Computed values

compound & case & functional & Ni-Br distance at the transition state (a bond that the reaction forms) [Å] & Ni-Br distance at the transition state (a bond that the reaction breaks, shorter of two) [Å] & Ni-Br distance at the transition state (a bond that the reaction breaks, longer of two) [Å] & lower bound on the transition state's imaginary frequency [cm-1] \\
\hline
Ni(111) with 4.8×10¹⁴ cm⁻² Br adsorbed on the terrace & etch step *NiBr + *Br → NiBr2(g) (the Ni is an adatom, and takes Br from the terrace), 0.83 nm² supercell & r²SCAN+rVV10 & 3.02 & 2.46 & 2.56 & 77 \\